Simulation summary

Cu(111) under 3% of biaxial compression
functional: RPBE
work function: 4.7 eV